Task: estimate the r²SCAN result for migration of the W interstitial in monoclinic HfO2 (space group P21/c, no. 14) (path: the lowest for long-range travel along one line, charge +2) (remark: a change of spin could lower the barrier; a doubtful electronic state; not checked against measurements).
Answer: migration barrier 2.92 eV

Task: estimate the HSE06 on r²SCAN geometries result for a Ga atom (bonded to 4 O; 3.77 Å from the defect) at an O vacancy (charge +2; the missing O was bonded to 1 Ga and 3 Zn; nearest metals Zn at 1.8 Å, Ga at 2.0 Å, Zn at 2.8 Å, Zn at 2.8 Å and In at 3.5 Å) in low-density amorphous InGaZnO4 (5.24 g/cm³) (remark: such values missed their lab check; a learned potential made the glass; includes a lasting rearrangement of the glass).
Answer: C_Q(⁷¹Ga) -18.1 MHz